Calculated properties

| Compound | Case | Method | Remark | σ_Bader(Cu, bottom) [e/nm²] | top Ru net Bader charge per unit interface area [e/nm²] |
|---|---|---|---|---|---|
| fcc Cu(001)/hcp Ru(10-10) interface | listed from the bottom up, matched at 11:6 surface cells, strained by up to 1.8%, each crystal's close-packed rows turned from the last one's by 18° | r²SCAN | an idealized interface | 0.4 | -0.4 |